DFT results

compound	system	theory	remark	isotropic ³¹P hyperfine coupling a [MHz]	axial ³¹P hyperfine coupling b (A∥ = a + 2b) [MHz]
ZB InP	phosphorus vacancy, charge +2, spin 1/2, about C3v symmetry, nucleus: P with 4 In at 2.51 to 2.59 Å, 2.51 Å from the atom with the most spin, mean of 6 alike	PBEsol on HSE06 geometries	this charge is never the stable one; the isotropic part lacks core polarization; in a test radical the isotropic part was over 25% off the all-electron value	5.47	4.57
cubic GaP	gallium vacancy, charge 0, spin 3/2, about Td symmetry, nucleus: P with 3 Ga at 2.36 Å, with the most spin, mean of 4 alike	PBEsol on HSE06 geometries	the isotropic part lacks core polarization; in a test radical the isotropic part was over 25% off the all-electron value	128	45.1